DFT results

Calculations on CsKH2S2 (space group Pm) with r2SCAN yield a volume of 27.7 Å³ per atom.